Calculated properties

[DFT (r2SCAN)] calcite-type FeBO₃, uniaxial strain ∥ [0001]: -2%: mean transverse strain ε_trans = 0.421 %
[hybrid DFT (HSE06)] Ruddlesden-Popper Ba2SnO4 [I4/mmm], -1% uniaxial strain along [110]: mean transverse strain ε_trans = 0.274 %
[DFT (r2SCAN)] C1 Mo2 N3 Nb2 [P3m1, no. 156], uniaxial strain ∥ [0001]: +1.2%: mean transverse strain ε_trans = -0.318 %
[DFT (r2SCAN)] Au2 Sb1 Sn1 [P4/mmm, no. 123], uniaxial strain ∥ [110]: +0.8%: mean transverse strain ε_trans = -0.151 %
[r2SCAN+rVV10] Cd1 Mo1 O6 Te1 [P-42₁m, no. 113], uniaxial strain ∥ [110]: +1%: mean transverse strain ε_trans = -0.300 %
[hybrid DFT (HSE06)] chalcopyrite ZnSnAs₂, uniaxial strain ∥ [110]: +0.8%: mean transverse strain ε_trans = -0.187 %
[hybrid DFT (HSE06)] B1 Mg3 N3 [P4/mmm, no. 123], uniaxial strain ∥ [001]: +0.5%: mean transverse strain ε_trans = -0.083 %
[DFT (r2SCAN)] Rh3NiGa2 [P-3m1], -3% uniaxial strain along [1-100]: mean transverse strain ε_trans = 1.057 %
[r2SCAN+D3(BJ)] S2 Ta1 [R-3m, no. 166], uniaxial strain ∥ [0001]: +2%: mean transverse strain ε_trans = -0.073 %
[DFT (r2SCAN)] In1 Mg1 Sb1 Sn1 [P4mm, no. 99], uniaxial strain ∥ [001]: +0.75%: mean transverse strain ε_trans = -0.276 %
[DFT (r2SCAN)] Ba3 Se4 Zn1 [R-3c, no. 167], uniaxial strain ∥ [0001]: +0.8%: mean transverse strain ε_trans = -0.160 %
[r2SCAN+D3(BJ)] C1 Cl2 Lu2 [R-3m, no. 166], uniaxial strain ∥ [1-100]: +2%: mean transverse strain ε_trans = -0.425 %
[DFT (r2SCAN)] Ag2 As2 Ba1 [I4/mmm, no. 139], uniaxial strain ∥ [001]: +1.6%: mean transverse strain ε_trans = -0.597 %
[DFT (r2SCAN)] Co2 Ga4 Ni1 Y1 [R-3m, no. 166], uniaxial strain ∥ [0001]: -0.5%: mean transverse strain ε_trans = 0.096 %
[DFT (r2SCAN)] ilmenite ZnSnO₃, uniaxial strain ∥ [0001]: -1%: mean transverse strain ε_trans = 0.218 %
[DFT (r2SCAN)] CaAs [P-62m], +1% uniaxial strain along [0001]: mean transverse strain ε_trans = -0.169 %
[DFT-PBEsol] Br12 Cr1 Cs4 Ge1 [R-3m, no. 166], uniaxial strain ∥ [0001]: +1.5%: mean transverse strain ε_trans = -0.292 %
[DFT (r2SCAN)] Fe4 Ni3 [I4/mmm, no. 139], uniaxial strain ∥ [001]: -2.4%: mean transverse strain ε_trans = 0.931 %
[DFT (r2SCAN)] Pt2 Rh1 Ru5 [P3m1, no. 156], uniaxial strain ∥ [11-20]: +1.5%: mean transverse strain ε_trans = -0.422 %
[r2SCAN+D3(BJ)] laitakarite (Bi4Se3) [R-3m], -2.4% uniaxial strain along [0001]: mean transverse strain ε_trans = 0.613 %
[DFT-PBEsol] Ca1 Fe2 Si2 [I4/mmm, no. 139], uniaxial strain ∥ [001]: -3%: mean transverse strain ε_trans = 1.431 %
[DFT (r2SCAN)] Cd5 Mg2 Te7 [R3m, no. 160], uniaxial strain ∥ [0001]: -1.6%: mean transverse strain ε_trans = 0.457 %
[DFT-PBEsol] tetragonal WO₃ [P4/ncc, no. 130], uniaxial strain ∥ [001]: -0.75% (remark: doubtful: the reference from which the result counts may be unsound): mean transverse strain ε_trans = -1.015 %
[DFT (r2SCAN)] Ba1 Cu2 Ga2 Y1 [P-3m1, no. 164], uniaxial strain ∥ [1-100]: +1.2%: mean transverse strain ε_trans = -0.364 %